Simulation summary

## wurtzite boron monophosphide
LDA results
orientationally averaged effective hole mass (harmonic average): 0.367 mₑ

## ScGe2NbO8 (I-4), +1% uniaxial strain along [001]
PBEsol results
remark: doubtful
orientationally averaged effective hole mass (harmonic average): 1.473 mₑ

## ordered In0.5Al0.5P (No. 156), same cell size and shape as InGaP2
PBEsol results
orientationally averaged effective hole mass (harmonic average): 0.254 mₑ

## CdI2 (cadmium diiodide), nanosheet
LDA results
orientationally averaged effective hole mass (harmonic average): 0.604 mₑ

## AuC2N2Na (No. 148), +0.5% (0001) biaxial strain
r2SCAN results
remark: doubtful
orientationally averaged effective hole mass (harmonic average): 0.441 mₑ

## GeO8Si2Zr (No. 12), +1.6% (001) biaxial strain
GLLB-SC results
orientationally averaged effective hole mass (harmonic average): 1.848 mₑ

## SbSc5Se4Te5 (No. 8)
LDA results
remark: doubtful: the gap is so narrow that the bands may be inverted
orientationally averaged effective hole mass (harmonic average): 0.468 mₑ

## ordered Hf0.25Ti0.75O2 (No. 12), ε = +1.5% along [001], all other strain components zero
r2SCAN results
orientationally averaged effective hole mass (harmonic average): 2.825 mₑ
E_strain: 2.248 meV per atom
uniaxial stress (tension positive): 4.340 GPa

## K3Nb2O9Ta (No. 8)
PBE results
remark: doubtful
orientationally averaged effective hole mass (harmonic average): 1.506 mₑ

## 15R-carborundum
PBEsol results
orientationally averaged effective hole mass (harmonic average): 0.615 mₑ
expt.: SiC (4H, P63mc): hole mass 1 m_e (300 K)

## HfO6Sr2Zr (No. 123)
r2SCAN results
remark: doubtful
orientationally averaged effective hole mass (harmonic average): 1.294 mₑ

## Ba3O9Ti2Zr (No. 123), sheared by +1.5% between the [110] and [001] axes
PBEsol results
remark: doubtful
orientationally averaged effective hole mass (harmonic average): 1.251 mₑ

## GaSe (gallium monoselenide), nanosheet
r2SCAN results
orientationally averaged effective hole mass (harmonic average): 2.828 mₑ

## AlCl6Cs2Na (No. 225), -3% (001) biaxial strain
PBE+D3(BJ) results
remark: doubtful
orientationally averaged effective hole mass (harmonic average): 1.486 mₑ

## YGaN2 (P-4m2)
r2SCAN results
orientationally averaged effective hole mass (harmonic average): 1.390 mₑ

## Al2BiLaO6 (No. 155)
LAK results
orientationally averaged effective hole mass (harmonic average): 1.931 mₑ

## CdZn5O6 (P-4m2), on the lattice of MgZn5O6
PBE results
orientationally averaged effective hole mass (harmonic average): 0.277 mₑ

## As4Se4BrClI2, sheet, +2.25% uniaxial strain along a shortest lattice vector
PBE results
orientationally averaged effective hole mass (harmonic average): 1.184 mₑ

## CdTeMoO6, sheet
r2SCAN results
orientationally averaged effective hole mass (harmonic average): 3.622 mₑ

## MoS7TeW3, nanosheet, biaxially strained in plane by +2.4%
PBE results
orientationally averaged effective hole mass (harmonic average): 1.812 mₑ
E_strain: 16.01 meV per atom
avg. in-plane σ2D (tension > 0): 3.497 N/m

## Ga2In2SSe3 (No. 156), +1% (0001) biaxial strain
PBE+D3(BJ) results
orientationally averaged effective hole mass (harmonic average): 0.306 mₑ
E_strain: 1.342 meV per atom
⟨σ∥⟩ (tension positive): 0.876 GPa

## AlInO3 (No. 146)
PBEsol results
remark: doubtful
orientationally averaged effective hole mass (harmonic average): 2.671 mₑ

## ilmenite-type NaNbO3 (R-3)
GLLB-SC results
remark: doubtful
orientationally averaged effective hole mass (harmonic average): 3.204 mₑ

## C6Si5Sn (No. 156)
GFN1-xTB (tight binding) results
orientationally averaged effective hole mass (harmonic average): 1.193 mₑ
Voigt–Reuss–Hill shear modulus: 123.8 GPa
Hill Young's modulus EH: 308.1 GPa
elastic tensor component C11: 396.1 GPa
elastic tensor component C12: 127.3 GPa

## GaInO3 (No. 155), +0.75% [0001] uniaxial strain
PBEsol results
remark: doubtful
orientationally averaged effective hole mass (harmonic average): 2.400 mₑ

## KLaO2 (No. 166), under biaxial strain of +3.6% in the (10-10) plane, other dimensions fixed
PBE results
remark: doubtful
orientationally averaged effective hole mass (harmonic average): 1.504 mₑ

## HfN8Si5 (No. 82), same cell size and shape as HfGe5N8
PBE results
remark: doubtful
orientationally averaged effective hole mass (harmonic average): 2.658 mₑ

## F4LaRb (No. 166)
optB88-vdW results
remark: doubtful
orientationally averaged effective hole mass (harmonic average): 4.629 mₑ

## GeN4Si2 (No. 6), -1% (001) biaxial strain
GFN1-xTB (tight binding) results
orientationally averaged effective hole mass (harmonic average): 1.930 mₑ
E_strain: 2.292 meV per atom
⟨σ∥⟩ (tension positive): -3.126 GPa

## Ca2MnO6Ti (No. 225), same cell size and shape as Sr2TiMnO6
PBEsol+U results
remark: doubtful
orientationally averaged effective hole mass (harmonic average): 1.122 mₑ

## ordered Cs0.5Li1.5S (No. 164), +2% (0001) biaxial strain
PBE results
orientationally averaged effective hole mass (harmonic average): 2.959 mₑ

## B2 thallium monobromide
PBEsol results
orientationally averaged effective hole mass (harmonic average): 0.301 mₑ
Voigt–Reuss–Hill shear modulus: 11.18 GPa
Hill Young's modulus EH: 29.53 GPa
elastic tensor component C11: 43.87 GPa
elastic tensor component C12: 19.26 GPa
expt.: hole mass 0.7 m_e (cubic, polaron), shear modulus 8.96 GPa (CsCl type, single crystal, 298 K, Hill average of single-crystal constants, ultrasonic pulse), Young's modulus 23 GPa, C11 37.6 GPa (cubic, single crystal, 298 K), C12 14.58 GPa (cubic, single crystal, 298 K)